DFT results

hexagonal BaSrCu2 (P-6m2) | r²SCAN+rVV10 | total magnetic moment per atom: 0.0 Bohr magnetons per atom
tetragonal Li2AuPS4 (I-4) | r2SCAN | calculated minimum direct band gap: 2.34 eV
rhombohedral K2BrCl5 (R-3m) | HSE06, on the structure from r²SCAN+rVV10, of the electrons alone, at long wavelengths | birefringence at the HSE06 level: 0.692 | refractive index n (HSE06): 1.817
Ce3GeO8 (I-42m) | r2SCAN | total magnetic moment per atom: 0.0 Bohr magnetons per atom
rhombohedral CsF3 (cesium trifluoride) (R-3m) | r²SCANh | calculated minimum direct band gap: 4.02 eV | crystallographic density D_x: 4.10 g/cm3
tetragonal VOBr (vanadium(III) oxybromide) (P4/mmm), double counting: following, kelvin: 600 | PBEsol+DMFT at 600 K, paramagnetic | DMFT gap in the paramagnetic phase: 0.0 eV | largest dynamically screened local magnetic moment along a single axis in the paramagnetic phase (DMFT): 1.8 μ_B | largest single-axis instantaneous local moment from dynamical mean-field theory: 2.22 μ_B
beta-B2O3 (Cmc21) | r2SCAN (remark: without LO-TO splitting) | maximum zone-center phonon frequency (no LO-TO splitting): 1256 cm-1
orthorhombic BaH2SI2 (Pnma) | r2SCAN | atomic volume: 29 Å^3/atom
rhombohedral Na2Mg3Cl8 (R-3m) | r2SCAN | static dielectric constant: 5
tetragonal Hf2NiRh4Pt (P4/mmm) | r2SCAN | total magnetic moment per atom: 0.0 Bohr magnetons per atom
triclinic RbNaP2O6 (P1) | a fit to the RPA's screening (on r²SCAN's bands) | screening wave vector: 1.38 Å⁻¹
trigonal Ga3AlSe4 (P3m1), start: r²SCAN | GW (G0W0 from r²SCAN) | calculated E_gap: 2.2 eV
cubic PdAgZn2 (Fm-3m) | r2SCAN | crystallographic density D_x: 9.78 g/cm3 | energy relative to competing phases: 34 meV per atom | atomization energy per atom: 2.78 eV atom⁻¹ | DOS at E_F: 0.29 per eV per atom
cubic Ti3Os (Pm-3n) | r2SCAN | crystallographic density D_x: 8.87 g/cm3 | atomization energy per atom: 5.86 eV atom⁻¹ | DOS at E_F: 1.124 per eV per atom
orthorhombic HfPtZn (Cmcm) | PBEsol with the coupling to phonons | Sommerfeld coefficient: 5.34 mJ/(mol K²)
cubic MgTe3 (Im-3m) | r²SCAN+rVV10, from the optical spectrum | intraband plasma frequency: 8.13 eV
rhombohedral Li4AlH3O2 (R-3m) | the Bethe-Salpeter equation (on r²SCAN's bands) | BSE binding energy of the lowest singlet exciton: 0.762 eV | energy of the first bright exciton relative to the lowest singlet exciton: 0.000 meV | total oscillator strength per unit volume of the lowest-energy bright exciton: 11.58 per nm³
Na2PbCl6 (P312) | HSE06 | calculated minimum direct band gap: 2.55 eV
tetragonal Ru2TiSb (I4/mmm) | r2SCAN | formation energy per atom: -0.5 eV atom⁻¹
cubic ThIr3 (Pm-3m) | r2SCAN | total magnetic moment per atom: 0.0 Bohr magnetons per atom
orthorhombic AlAsO4 (aluminum arsenate) (Cmmm) | PBE | crystallographic density D_x: 4.93 g/cm3 | energy relative to competing phases: 65 meV per atom | atomization energy per atom: 5.06 eV atom⁻¹; vs expt.: AlAsO4 (P3121): density 3.25 g/cm³
tetragonal KCu2Te2 (I4/mmm) | r²SCAN+rVV10 | crystallographic density D_x: 5.58 g/cm3 | energy relative to competing phases: -11 meV per atom | atomization energy per atom: 3.33 eV atom⁻¹ | DOS at E_F: 0.33 per eV per atom
hexagonal RhIrB2 (P-6m2) | r2SCAN | electrical resistivity due to phonon scattering at 300 K in the direction of highest conductivity, calculated with r²SCAN: 5.49 μΩ·cm | ρ_max/ρ_min over crystal directions in r2SCAN: 1.57 | ρ_ph(77 K) from Ziman's formula with r2SCAN: 0.91 μΩ·cm | temperature coefficient of resistivity (TCR) due to electron-phonon scattering at 300 K: 0.41 % per K | r2SCAN Drude scattering time τ at 300 K: 27.6 fs | intraband plasma energy at the r2SCAN level: 4.94 eV
hexagonal ScAl3O3N2 (P63/mmc) | r2SCAN | atomic volume: 10 Å^3/atom